First-principles data

- Ba₂Sr₆Au (space group Fm3̄m), (111) surface plane, 14.1 Å film: HSE06 work function 2.56 eV
- WVO₄ (space group P4̄2₁m), (100) surface plane, 9.4 Å film: r²SCAN DOS near E_F (about ±0.2 eV) 0.256 states/eV per atom
- Al₂SiSe (space group I4̄2d): GGA-PBEsol hole conductivity effective mass (directional harmonic mean) 0.556 m0, Hill shear modulus 31.25 GPa, Hill Young's modulus E_H 80.48 GPa, C11 89.52 GPa, C12 51.48 GPa, C13 47.84 GPa
- Rb₂ScAgF₆ (space group R3̄), Cd substituting for Sc, 1 in 4: r2SCANh calculated widest band gap in the vicinity of the Fermi level 3.729 eV, calculated HOMO-LUMO gap 0.000 eV, net μ_spin per cell 1 μ_B, largest local magnetic moment (spin contribution) 0.220 μ_B
- ordered Hf₀.₂₅Ti₁.₇₅N (space group Imm2), (010) surface plane, 10.4 Å film: HISS work function 3.50 eV
- MgAgCu (space group P4/nmm): PET-MAD-S 1.6 (machine-learned potential) bulk modulus 73 GPa
- Sr₂In₂Al (space group C2/m), (001) surface plane, 10.5 Å film: OFR2 DOS near E_F (about ±0.2 eV) 0.547 states/eV per atom
- Ca3Mg4Ge4 (space group C2/m): optPBE-vdW DOS near E_F (about ±0.4 eV) 0.164 states/eV per atom
- NbPt₂ (space group I4/mmm), (110) surface plane, 4.8 Å film: HISS (remark: doubtful: it includes the strain energy of another functional's geometry) γ_surf 1.99 J m-2
- Co₂PtNi₂ (space group C2/m): GGA-PBEsol magnetic moment per atom 1.03 Bohr magnetons per atom
- V₁₁Ru (space group Immm), (001) surface plane, 6.2 Å film: r²SCAN mean distance to the closest neighbouring atom 2.524 Å, z_max − z_min of the slab's atomic positions 4.149 Å, closest atom–atom distance 2.492 Å
- VNiSi (space group Pnma), (100) surface plane, 14.8 Å film: HSE06 work function 4.80 eV